Crystal; Space group; System; Method; Remark; Result
CuAg; P21/m; (001)-oriented surface, 12.0 Å thick; DFT-PBEsol; -; surface energy 1.32 J/m2
Ga2AlZr6N3; C2/m; -; DFT-PBEsol; -; "longitudinal speed of sound in a polycrystal 6.308 km/s; transverse speed of sound in a polycrystal 3.572 km/s; elastic Debye temperature 470.8 K"
Cu4Pd5; I4/mmm; (101)-oriented surface, 13.4 Å thick; SOGGA; -; density of states within about 0.2 eV of the Fermi level 0.963 states/eV per atom
SrCa2O3; P-3m1; (10-10) surface, 12.0 Å film; LDA (VWN); -; calculated smallest direct gap 0.743 eV
TaRb2SCl5; I4mm; point defect N_S, 1 in every 4 substituted; GW (G₀W₀@r2SCAN); doubtful; calculated widest gap near the Fermi level 2.843 eV
In2Rh; Fm-3m; (111)-oriented surface, 3.6 Å thick; HISS; doubtful; density of states within about 0.2 eV of the Fermi level 0.504 states/eV per atom
AlZnFe2; I-4m2; -; DFT-r2SCAN; -; magnetic moment 1.25 μB/atom
Co2ZrP2; I4/mmm; (100)-oriented surface, 7.3 Å thick; DFT (LDA); doubtful: it includes the strain energy of another functional's geometry; surface energy 2.45 J/m2